DFT results

At the PET-MAD-S 1.6 (machine-learned potential) level, Zr2Sn [P4/nmm] shows an average volume per atom of 23.2 Å³/atom.

At the HSE03 level, the Ti-Zn-Ga compound TiZnGa$_{2}$ [P4/mmm, no. 123] shows a bulk modulus of 112 GPa.